Simulation summary

Fe₂B (001)/cubic TaN (100) interface by r²SCAN+rVV10 → work per unit area to separate the interface into two free surfaces 3.63 J m-2, shortest interatomic distance across the interface 1.61 angstrom, work function difference (Fe₂B minus TaN) 2.16 eV
ThP (100)/ZnSe (110) interface by r²SCAN+rVV10 (remark: this method failed a lab check: work of separation) → work per unit area to separate the interface into two free surfaces 0.611 J m-2
Ni₃S₂ (101̄1)/Ti₂N (210) interface by r²SCAN+rVV10 → work per unit area to separate the interface into two free surfaces 3.41 J m-2, shortest interatomic distance across the interface 1.92 angstrom, work function difference (Ni₃S₂ minus Ti₂N) 0.592 eV
Nb₃B₂ (110)/V₆C₅ (0001) interface by r²SCAN+rVV10 → work per unit area to separate the interface into two free surfaces 5.14 J m-2, shortest interatomic distance across the interface 2.09 angstrom, work function difference (Nb₃B₂ minus V₆C₅) -0.714 eV
Hf₅Si₃ (101̄0)/bcc W (110) interface by r²SCAN+rVV10 → work per unit area to separate the interface into two free surfaces 5.56 J m-2, shortest interatomic distance across the interface 2.46 angstrom, work function difference (Hf₅Si₃ minus W) -0.479 eV
cubic GeTe (110)/TiPtSn (110) interface by r²SCAN+rVV10 → work per unit area to separate the interface into two free surfaces 1.82 J m-2, shortest interatomic distance across the interface 2.64 angstrom, interfacial dipole shift 0.175 eV
B₁₃C₂ (011̄2)/Ag₂O₃ (010) interface by r²SCAN+rVV10 (remark: this method failed a lab check: work of separation) → work per unit area to separate the interface into two free surfaces 8.52 J m-2
PdSe₂ (001)/CaZrO₃ (010) interface by r²SCAN+rVV10 → work per unit area to separate the interface into two free surfaces 0.614 J m-2, shortest interatomic distance across the interface 2.98 angstrom, interfacial dipole shift -0.383 eV
RbTbSe₂ (112̄0)/InSe (0001) [P6₃/mmc] interface, fit 2 by r²SCAN+rVV10 → work per unit area to separate the interface into two free surfaces 0.266 J m-2, shortest interatomic distance across the interface 3.27 angstrom, interfacial dipole shift -0.285 eV
MoP (101̄1)/monoclinic Ga₂O₃ (100) interface by r²SCAN+rVV10 (remark: this method failed a lab check: work of separation) → work per unit area to separate the interface into two free surfaces 1.14 J m-2
CoB (210)/TaSi₂ (101̄0) interface by r²SCAN+rVV10 → work per unit area to separate the interface into two free surfaces 3.61 J m-2, shortest interatomic distance across the interface 2.02 angstrom, work function difference (CoB minus TaSi₂) 1.54 eV
Im-3m W(100) on Fd-3m TiW(100) [bcc (100)], fit 3 by r²SCAN+rVV10 → work per unit area to separate the interface into two free surfaces 7.77 J m-2, shortest interatomic distance across the interface 2.72 angstrom, work function difference (W minus TiW) 0.640 eV